Compound; Symmetry; Case; Method; Result
Au3CuSn4; P-3m1; neutral Au vacancy (site 3 of 4), 48-atom cell; PBEsol; density of states within about 0.4 eV of the Fermi level 0.361 states/eV per atom
GaRh2BaAs; I4mm, tetragonal; -; r²SCAN+SOC; density of states within about 0.4 eV of the Fermi level 0.317 states/eV per atom
ZrIrGa5; P4/mmm; -; LDA; density of states within about 0.4 eV of the Fermi level 0.367 states/eV per atom
Ru3NbTa2; P4/mmm, tetragonal; Mn_Nb, sublattice concentration 1/4; PBEsol; "density of states within about 0.4 eV of the Fermi level 0.903 states/eV per atom; spin polarisation near the Fermi level -3.48 %; net spin moment of the cell 4.386 μB; largest spin moment on one atom 3.582 μB"